Computed values

crystal	space group	system	theory	remark	result	observed
Ba₂LaRuO₆	R-3	+2% uniaxial strain along [11-20]	HISS	not the ground state	wavenumber of the lowest-lying optical phonon at the Brillouin zone centre (negative if imaginary) 38.08 cm⁻¹	-
PbMg₄SeTe₄	I4/mmm	at 6 GPa	DFT-PBEsol	-	wavenumber of the lowest-lying optical phonon at the Brillouin zone centre (negative if imaginary) 30.64 cm⁻¹	-
PtSi	Cmcm	-	DFT-PBEsol	-	resistivity ρ at 300 K 19.4 μΩ cm	PtSi (phase not stated): resistivity = 28 μΩ cm (single crystal, high-purity bulk)
WTa₂Pt	P4/mmm	on the lattice of WMo2Pt	DFT-PBEsol	doubtful	mean Fermi velocity ⟨vF⟩ 4.640 10⁵ m/s; stiffness matrix element C11 337.4 GPa	-
Zr₅Nb₃Pd₂	Amm2	-	PET-MAD-S 1.6 (machine-learned potential)	-	compression modulus 103 GPa	-
FrGaO₂	I-42d	-1.2% biaxial strain in the (001) plane	r2SCAN+D3(BJ)-ATM	-	wavenumber of the lowest-lying optical phonon at the Brillouin zone centre (negative if imaginary) 42.81 cm⁻¹; mean high-frequency relative permittivity 3.530; zero-frequency electronic refractive index (directional average) 1.879; optical birefringence (extraordinary minus ordinary) -0.007	-
Ge2TeSe6	C2/m	-	OFR2	-	density of states within about 0.2 eV of the Fermi energy 0.162 states/eV per atom	-
ordered Lu₂Se₂.₅S₀.₅	Pm	-	PET-MAD-S 1.6 (machine-learned potential)	-	volume 26.8 Å³/atom	-